DFT results

Within PBEsol+DMFT, the (110) surface of RhZn in Pm-3m (10.5 Å film) is found to have a largest paramagnetic-state d-shell local moment at long times of 0.146 μ_B, a largest instantaneous d-electron local moment of 1.084 μ_B and a m*/m_band of 1.236. The P_S defect (site 2 of 2) in Cd4S3Te in P-4m2, #115 (1 out of 12) was studied in r2SCAN+D4, where its calculated largest Eg near the Fermi energy equals 1.080 eV and its calculated energy separation between the highest filled and lowest empty states equals 0.000 eV. Cu3In2 in P-3m1, #164 was studied in SevenNet-0 (machine-learned potential) (remark: without LO-TO splitting), where its top zone-centre optical mode equals 192 1/cm. PtCu in I41/amd was studied in optB88-vdW, where its DOS near EF (about ±0.4 eV) equals 0.822 states/eV per atom. Zn3S2Te in P3m1, #156 was studied in LDA, where its shear modulus (VRH average) equals 32.07 GPa, its E_Hill equals 83.73 GPa, its c11 equals 122.1 GPa, its c12 equals 48.28 GPa and its c13 equals 42.74 GPa. Within vdW-DF3-opt1, the (100) surface of CaRu4Ge6 in I-42m (9.7 Å film) (remark: doubtful: it includes the strain energy of another functional's geometry) is found to have an E_surf of 2.00 J/m^2. InSbS2 in Cm, #8 was studied in rVV10, where its cell volume per atom equals 26.6 A^3/atom. Within r2SCAN, a neutral As interstitial in Ca2Cu2AsSb in P-6m2 (24-atom cell) is found to have a greatest distance moved by any host atom of 1.230 Å.